r2SCAN meta-GGA run on a-InGaZnO₄ at a low density of 4.75 g/cm³, O atom (bonded to 1 Ga and 2 Zn at 1.84 to 2.00 Å), no defects, quench #8 (remark: such values missed their lab check; a learned potential made the glass) finished: NQCC C_Q for ¹⁷O = 4.78 MHz, quadrupolar asymmetry parameter η_Q = 0.51